formula & symmetry & case & method & remark & result \\
\hline
spinel cadmium gallate & No. 227 & (311) facet & DFT (r2SCAN) & may be polar & surface energy 1.3 J/m² \\
rhombohedral Cd2BiSbO6 & No. 146 & - & DFT (r2SCAN) & - & energy of formation -1.4 eV per atom \\
rhombohedral rubidium tantalate & No. 160 & - & DFT (r2SCAN) & - & net moment 0.0 μB per atom \\
orthorhombic Al2NiCa & No. 63 & - & DFT (r2SCAN) & - & density 3.41 g/cm³; energy above competing phases -18 meV/atom; cohesive energy 3.98 eV/atom; states at Fermi level 0.45 per eV per atom \\